Task: estimate the DFT-PBEsol result for the (100) surface plane of ZrTiSn (I4/mmm) (film 4.0 angstroms in thickness).
Answer: density of states within about 0.2 eV of the Fermi level 1.649 states/eV per atom and spin polarisation near the Fermi level 12.64 %

Q: What does DFT-PBEsol give for a slab model of the (110) surface of Sc$_{2}$CoGa (ca. 9 Å thick, outermost gallium exchanged for copper)?
A: The density of states within about 0.2 eV of the Fermi level is 0.893 states/eV per atom.

Task: estimate the DFT-r2SCAN result for the (110) surface of Hf5MoRu4 (P4/mmm) (6.8 Å film) (remark: doubtful).
Answer: density of states within about 0.2 eV of the Fermi level 0.942 states/eV per atom

Q: What does DFT-r2SCAN give for the (100) surface plane of Ba$_{4}$ZnO (Cmcm) (film 10.2 angstroms in thickness)?
A: The density of states within about 0.2 eV of the Fermi level is 0.868 states/eV per atom.

Q: What does r²SCAN+SOC give for Y$_{4}$Ru$_{2}$Ag (R$\bar{3}$m)?
A: The density of states within about 0.2 eV of the Fermi level is 0.486 states/eV per atom.

Task: estimate the r²SCAN+SOC result for the (11$\bar{2}$0) surface plane of Sc$_{2}$HfIr$_{2}$ (P$\bar{3}$m1) (film 6.7 angstroms in thickness).
Answer: density of states within about 0.2 eV of the Fermi level 0.836 states/eV per atom

Task: estimate the vdW-DF-C09 result for LuIrAl (P-62m).
Answer: density of states within about 0.2 eV of the Fermi level 0.612 states/eV per atom

Q: What does r²SCAN+SOC give for the (110) surface plane of TiNbWAl (F$\bar{4}$3m) (film 11.2 angstroms in thickness)?
A: The density of states within about 0.2 eV of the Fermi level is 0.610 states/eV per atom.

Task: estimate the DFT-r2SCAN result for the (100) surface of Ca2MgPt2 (Immm) (8.6 Å film) (remark: doubtful).
Answer: density of states within about 0.2 eV of the Fermi level 0.420 states/eV per atom

Task: estimate the DFT-PBEsol result for the (11$\bar{2}$0) surface plane of CaTaN$_{2}$ (R$\bar{3}$m) (film 9.4 angstroms in thickness).
Answer: density of states within about 0.2 eV of the Fermi level 0.342 states/eV per atom

Task: estimate the DFT-PBEsol result for the (11$\bar{2}$0) surface plane of SrCu (R$\bar{3}$m) (film 4.3 angstroms in thickness) (remark: doubtful).
Answer: density of states within about 0.2 eV of the Fermi level 0.474 states/eV per atom

Q: What does DFT (LDA) give for the (100) surface plane of Pd$_{5}$Se (C2/m) (film 7.7 angstroms in thickness)?
A: The density of states within about 0.2 eV of the Fermi level is 0.943 states/eV per atom.

Task: estimate the r²SCAN+D3(BJ) result for the (100) surface plane of PdAl$_{3}$ (Pnma) (film 10.1 angstroms in thickness) (remark: doubtful: the cells may differ in a second way, such as a distortion that only some of them made, so their differences needn't come from the stated change).
Answer: density of states within about 0.2 eV of the Fermi level 0.315 states/eV per atom

Task: estimate the DFT (LDA) result for Pt$_{5}$Pd (P4/mmm).
Answer: density of states within about 0.2 eV of the Fermi level 1.875 states/eV per atom

Task: estimate the DFT (LDA) result for the (001) surface of AgInSn3 (C2/m) (5.8 Å film) (remark: doubtful).
Answer: density of states within about 0.2 eV of the Fermi level 0.404 states/eV per atom

Q: What does DFT-HSE06 give for the (010) surface plane of TaWMo$_{2}$ (Immm) (film 11.2 angstroms in thickness)?
A: The density of states within about 0.2 eV of the Fermi level is 0.562 states/eV per atom.